First-principles data

According to LDA, Al2GaIn2As5 [#8] (remark: doubtful: it includes the strain energy of another functional's geometry) has an E_form of -0.3 eV per atom. At the PBE+D3(BJ) level, Si5C3Ge2 [#8] (remark: doubtful: it includes the strain energy of another functional's geometry) shows an E_form of 0.2 eV per atom. According to PET-OMat-S (machine-learned potential), GeBi2Te4 [R3m] (remark: doubtful: it includes the strain energy of another functional's geometry) has an E_form of -0.2 eV per atom. As measured, GeBi2Te4 (R-3m) has a formation enthalpy of -114 kJ/mol. At the LAK level, NbTa2N3 [#174] (remark: doubtful: it includes the strain energy of another functional's geometry) shows an E_form of -1.2 eV per atom. According to LDA, a sheet of Sn3GeTeS3Se4 has an E_form of -0.2 eV per atom. At the PET-OMat-S (machine-learned potential) level, ReMoS2Se2 [#8] (remark: doubtful: it includes the strain energy of another functional's geometry) shows an E_form of -0.5 eV per atom. At the PBE level, Ni2O3 [R-3c] shows an E_form of -0.8 eV per atom. In experiments on Ni2O3 (phase not stated), the formation enthalpy is -489.5 kJ/mol, or -1.015 eV/atom. According to PBEsol, tistarite (titanium(III) oxide) has an E_form of -3.0 eV per atom. When it is measured, the formation enthalpy is -1520.9 kJ/mol, or -3.1526 eV/atom (β, 298 K). According to SevenNet-l3i5 (machine-learned potential), Zn3MgO4 [#38] has an E_form of -1.7 eV per atom. According to SCAN, Sn3Si4Ge7 [#160] has an E_form of 0.1 eV per atom. According to PBE+D3(BJ), In4Al3GaS3Se5 [Pm] has an E_form of -0.6 eV per atom. At the LDA level, V2Mn [P-3m1] (remark: doubtful: it includes the strain energy of another functional's geometry) shows an E_form of -0.2 eV per atom. At the PBEsol level, Hg2ZnCd2MgO6 [#8] shows an E_form of -1.1 eV per atom. At the MACE-MPA-0 (machine-learned potential) level, Sn3Si4 [R3m] shows an E_form of 0.2 eV per atom. At the MACE-MPA-0 (machine-learned potential) level, a 2D sheet of Ta3S5Te [#8] (1L) (remark: doubtful: it includes the strain energy of another functional's geometry) shows an E_form of -0.9 eV per atom. At the PBEsol level, InAlGa2O6 [#146] shows an E_form of -2.1 eV per atom. According to LDA, In4SbAs3 [#215] (remark: doubtful: it includes the strain energy of another functional's geometry) has an E_form of -0.1 eV per atom. According to PBE, GaRbF4 [#119] (remark: doubtful: it includes the strain energy of another functional's geometry) has an E_form of -2.6 eV per atom. According to r²SCAN+rVV10, Al3InP2O10 [P1] (remark: doubtful: it includes the strain energy of another functional's geometry) has an E_form of -2.8 eV per atom. At the PBE level, Al4Sb3P [#215] shows an E_form of -0.2 eV per atom. At the PBEsol level, fully lithiated graphite (LiC6) shows an E_form of -0.1 eV per atom. At the r²SCAN+SOC level, Nb2Br5Cl3 [Cm] (remark: doubtful: it includes the strain energy of another functional's geometry) shows an E_form of -1.3 eV per atom. At the PET-OMat-S (machine-learned potential) level, Ni2CoFe2Mn [#10] shows an E_form of 0.0 eV per atom. At the PBE+rVV10L level, In4Al3GaS4Se4 [Pm] (remark: doubtful: it includes the strain energy of another functional's geometry) shows an E_form of -0.6 eV per atom.